First-principles data

compound & space group & case & method & remark & result \\
\hline
ligand exchange reaction [Ce(H$_3$SiO$_4$)(H$_2$O)$_7$]³⁺ + H$_3$SiO$_4$⁻ → [Ce(H$_3$SiO$_4$)$_2$(H$_2$O)$_6$]²⁺ + H$_2$O in water & - & ligand, in any protonation state: silicate & PBE0-D3(BJ)/SMD//B3LYP-D4 with no outer waters & the same calculation in ωB97M-V/SMD missed its lab check; the method's mean absolute error on like measurements is 10.0 log units & common logarithm of the equilibrium binding constant at 25 °C 21.2 \\
Si–N bond cleavage by aqueous H$_2$PO$_4$⁻ in the silicon nitride cluster model Si(NH$_2$)$_2$(OH)-N(SiH$_3$)$_2$ & - & 3 extra explicit H2O, [etchant] = 1 M, associative pathway & ωB97M-V/SMD//B3LYP-D4 & this method missed its lab check & electronic energy of the third intermediate (an adduct) with respect to the isolated reactants -65.8 kJ/mol; electronic energy ΔE of transition state 4 (Si–N bond rupture) referenced to the free reactants -53.7 kJ/mol; electronic energy of the post-reaction complex with respect to the separated reactants -73.0 kJ/mol \\
corundum-type gallium oxide & - & substitutional Rh impurity at the Ga site (Rh$_{\mathrm{Ga}}$) & G0W0 from r2SCAN + r2SCAN relaxation energies & less sure for a partly filled d or f shell; the host's gap may be too narrow; not converged with the cell's size; not checked against measurements & E(0/+) - E$_{VBM}$ 2.05 eV \\
amorphous oxide with a metal composition of In:Ga:Zn = 5:1:3 & - & O atom (bonded to 1 Ga and 3 Zn; 3.20 Å from the defect) at an O vacancy (charge 0; the missing O was bonded to 3 In and 1 Zn; nearest metals Zn at 1.7 Å, In at 2.0 Å, In at 2.2 Å, In at 2.8 Å and Zn at 3.0 Å) & r2SCAN & such values missed their lab check; a learned potential made the glass; it may ionize in a larger cell & ¹⁷O NMR quadrupolar coupling parameter C_Q -1.93 MHz; asymmetry parameter η of the electric field gradient tensor 0.75 \\
Hf at the Σ3 (112)[1-10] symmetric tilt grain boundary in fcc Rh & - & one solute atom per 0.71 nm² & RPBE & only its sign in r2SCAN was checked against measurements & free-surface minus interface segregation energy per solute atom (Rice-Wang, negative = embrittling), with the solute at its as-cleaved surface site 0.08 eV \\
fluorinated (111) facet of bixbyite Y$_2$O$_3$ carrying 3.1 F per square nanometre & - & reaction Y* + 3 F* + CH3OH(g) → Y vacancy + YF2(OCH3)(g) + HF(g) at a top Y atom (originally bonded to 3 O and 3 F), 1.94 nm² supercell & ωB97M-V//r2SCAN+rVV10 & r2SCAN+rVV10 missed its lab check on which materials etch & overall ΔE per removed atom 9.56 eV \\
theta-alumina & - & substitutional N impurity at the O site adjacent to an Al vacancy (N$_{\mathrm{O}}$–V$_{\mathrm{Al}}$), charge -2, spin 1, on the Al site with 4 O at a mean 1.77 Å and the O site with 3 Al at a mean 1.83 Å, about Cs symmetry, nucleus: Al with 4 O at 1.75 to 1.81 Å, 4.05 Å from the atom with the most spin & DD-PBE0 on HSE06 geometries & - & e²qQ/h of ²⁷Al 6.03 MHz; local spin population from Voronoi analysis 0.005 electrons \\
Bi-doped Si$_3$Ge (P-4m2, 1.56% of Ge sites substituted, 1.9×10²⁰ cm⁻³) & - & ordered alloy supercell, periodic charge-neutral doping, pristine r2SCAN lattice constants, SOC not included & LAK on r2SCAN geometries & not checked against measurements & Ω$_{cell}$ × rms electron–dopant matrix element M$_{kk}$′ for k and k′ 0.40 Å⁻¹ apart at 0.20 eV from the band edge 100 eV Å³ \\
AuAl2 & Fm-3m & interstitial N next to a vacancy of Al & r2SCAN + defect scattering theory & not checked against measurements; spin-orbit coupling would change it; only metastable, as the same atoms are lower as a pair & residual resistivity per atomic percent in the dilute limit 22.9 μΩ cm per at.% \\
bare TiN(100) & - & surface Ti atom (bonded to 5 N, and to Si of the adsorbate; 0.1 Å below the adsorbate-free surface's top heavy atom) beside intact adsorbed SiCl2, coverage 0.86 per nm² & PBEsol ΔSCF on r2SCAN+rVV10 geometries & its lab check passed, but had no case like this & Ti 2p3/2 core-level shift with respect to the substrate line -0.16 eV \\
amorphous oxide with a metal composition of In:Ga:Zn = 10:1:1 & - & In atom (bonded to 6 O at 2.10 to 2.28 Å), no defects, quench #6 & r2SCAN & such values missed their lab check, which had only other elements; a learned potential made the glass; the sign means little, as η is near 1 & nuclear quadrupole interaction constant C_Q(¹¹⁵In) -180 MHz; asymmetry parameter η of the electric field gradient tensor 0.92 \\
diamond cubic silicon & Fd$\bar{3}$m & substitutional Au atom adjacent to a substitutional Sb atom (Au$_{\mathrm{Si}}$–Sb$_{\mathrm{Si}}$), charge -1, spin 1/2, about Cs symmetry, nucleus: Si with 4 Si at 2.32 to 2.36 Å, 3.84 Å from the atom with the most spin, mean of 2 alike & r2SCAN on HSE06 geometries & the isotropic part lacks core polarization & A$_{iso}$(²⁹Si) -21.7 MHz; ²⁹Si dipolar hyperfine coupling T (A∥ = a$_{iso}$ + 2T) -2.63 MHz \\